First-principles data

- 4H-SiC (#186), complex of a substitutional Al impurity at the Si site and a substitutional Cl impurity at the C site, in its lowest form at each charge: HSE06 (remark: its two charges lie on unlike sites or axes; not checked against measurements) (+2/+1) double donor level above the valence band 2.14 eV, d(E_T − E_V)/dp, +2/+1 level 8 meV/GPa, pressure coefficient of the energy separation from the (+2/+1) level up to the CBM -6 meV/GPa
- monoclinic HfO2 (P21/c), Sc on Hf's site next to a vacancy of O, on the O site with 3 Hf neighbours at a mean 2.08 Å, net spin 0 μB at charge +1 and 1 μB at charge 0, in a metastable form at charge 0: HSE06 (+1/0) donor level above the valence band 4.10 eV, (+1/0) donor level below the conduction band 1.62 eV